Simulation summary

At the r2SCAN+rVV10 level, a chemically disordered alloy of Zn₀.₁₀₄Mg₀.₈₉₆Se (P6₃mc) shows a formation energy of -1.4 eV/atom.
According to DFT-HSE06, the titanium vacancy in Al2 Mg1 O6 Ti1 (R3) has a (3-/4-) charge transition level above the VBM of 2.74 eV and a (3-/4-) charge transition level below the CBM of 2.50 eV.
At the DFT-r2SCAN level, a (101̄0) slab of Ge1 Mn1 Sc1 (P6̄2m) (outermost layer Sc, subsurface Ge) shows a surface energy averaged over both terminations of 1.64 J/m² and an azimuthally averaged mean surface stress (tensile > 0) of 0.4 N/m.
According to DFT-HSE06, a (100) slab of Ba1 Cl1 O3 V1 (Pnma) (outermost layer Ba, subsurface O, from the bulk band edges) has an ionization energy of 6.1 eV.
According to r2SCAN+rVV10 with HSE06 band edges, interstitial Se in wurtzite CdSe (P63mc) has a photoluminescence linewidth at 300 K for recombination of a conduction-band electron with the defect in charge state +1 of 0.31 eV.
At the DFT-r2SCAN level, the (100) surface of NdOs4B4 (P42/n) (ending in B over B and Os) shows a surface energy γ of 2.5 J/m².
According to DFT-r2SCAN, the (001) surface of Np2Se5 (P42/nmc) (ending in 2 Se over Np) has a local moment on the neptunium atoms nearest the surface of 3.57 μB.
At the DFT-r2SCAN level, a (001) slab of Al1 Gd1 (Cmcm) (outermost layer a half-occupied layer of Al, subsurface Gd₂Al) shows a local moment on the gadolinium atoms nearest the surface of 7.32 μB.
According to DFT-r2SCAN, a (110) slab of Be1 Cd1 O2 (I4̄2d) (outermost layer O, subsurface CdBe) has a surface energy γ of 1.1 J/m².
At the DFT-r2SCAN level, the (001) surface of WMnIr6 (P4/mmm) (ending in WMnIr2 over 4 Ir) shows a work function Φ of 5.0 eV.
According to DD-RSH-CAM, nitrogen substituting for selenium in Ag2 Al1 Ga1 Se4 (I4̄) has a (0/-) charge transition level above the VBM of 0.43 eV and a (0/-) charge transition level below the CBM of 1.98 eV.
At the r2SCAN with HSE06 band edges level, a strontium-on-zirconium antisite defect in orthorhombic SrZrO₃ (Pnma) (growth conditions giving the lowest defect formation energy) (remark: further charges may be stable) shows a midgap formation energy of 0.99 eV.
According to DFT-r2SCAN, the (11-2) surface of Co2Pt (C2/m) (ending in Co2Pt over Co2Pt) has a surface energy γ of 1.9 J/m².
According to DFT-r2SCAN, a chemically disordered alloy of Co₀.₅Mo₁.₅B (I4/mcm) has a mixing energy of 85.4 meV/atom, an interaction parameter Ω of 0.683 eV per shared site, a total spin moment per atom of 0.23 Bohr magnetons per atom, a ρ_calc of 8.97 g cm⁻³ and a (V − V_Vegard)/V_Vegard of 1.7 %.
At the r2SCAN+rVV10 level, I2 O1 Tc1 (Immm) shows an E_exf of 19.0 meV Å⁻², an E_exfoliation of 72 meV/atom, a monolayer DOS at EF of 0.51 per eV per atom, a work function W of the 2D sheet of 4.92 eV and a monolayer total magnetic moment of 0.32 μB per formula unit.
At the r2SCAN+rVV10 level, ordered Sn₀.₁₂₅Ge₀.₈₇₅Te (R3m) shows an E_hull of 30 meV/atom, a cohesive energy per atom of 3.31 eV/atom, a ρ_calc of 6.13 g cm⁻³ and a formation energy per atom including spin-orbit coupling of -0.058 eV/atom.